Simulation summary

Ga4In2N4SbAs (No. 5) | PBEsol (remark: doubtful: the cell and its end members may not have kept one structure) | energy of mixing from InGa2N2As and InGa2N2Sb in the Imm2 structure: 11.97 meV/atom